amorphous Al2O3 with 7.2 F per nm², surface Al atom (bonded to F and 4 O, and to F of the adsorbate; 3.4 Å below the adsorbate-free surface's top heavy atom) beside reacted SiF4 (split into F3Si (on Al, F and O) and F (on Al)), coverage 0.90 per nm² by HSE06 ΔSCF on r²SCAN+rVV10 geometries (remark: its lab check passed, but had no case like this; one small patch, and a learned potential made the glass; the surface is metastable, as it has a lower form; other products may be lower) => ΔEB(Al 2p3/2) relative to the substrate line 0.45 eV